Bi15AuGe16Te48 in C2 was studied in r2SCAN+rVV10, where its shear modulus equals 12 GPa and its Young's modulus equals 31 GPa. Within DFT (r2SCAN), RhPd₂ in I4/mmm, no. 139 is found to have a shear modulus of 89 GPa and a Young's modulus of 233 GPa. Pt (platinum) was studied in r2SCAN+rVV10, where its shear modulus equals 55 GPa and its Young's modulus equals 155 GPa. Experiment gives Pt (Fm-3m) a shear modulus of 60.9 GPa (annealed) and a Young's modulus of 168 GPa (isotropic). Within DFT (r2SCAN), TaSiAs in P4/nmm is found to have a shear modulus of 110 GPa and a Young's modulus of 271 GPa. Within DFT (r2SCAN), Zr2CTe in R3m is found to have a shear modulus of 100 GPa and a Young's modulus of 243 GPa. Within DFT (PBEsol), Zr₄O in R-3, no. 148 is found to have a shear modulus of 57 GPa and a Young's modulus of 150 GPa. Bi2CuO4 in P4/ncc was studied in DFT (r2SCAN), where its shear modulus equals 28 GPa and its Young's modulus equals 73 GPa. Within DFT (r2SCAN), TbCoGa4Ge in P4/mmm is found to have a shear modulus of 45 GPa and a Young's modulus of 116 GPa.